{"compound": "MnRu2Bi", "space_group": "Immm", "method": "DFT (r2SCAN)", "D(E) averaged from about 0.4 eV below to about 0.4 eV above EF [states/eV per atom]": 0.633, "near-EF spin polarization [%]": 74.61, "maximum atom-resolved spin moment [Bohr magnetons]": 3.933}
{"compound": "SnFCl", "space_group": "P4/nmm", "method": "PET-OMat-S (machine-learned potential)", "minimum optical phonon frequency ω_min at the Γ point (imaginary modes negative) [cm-1]": -71.98}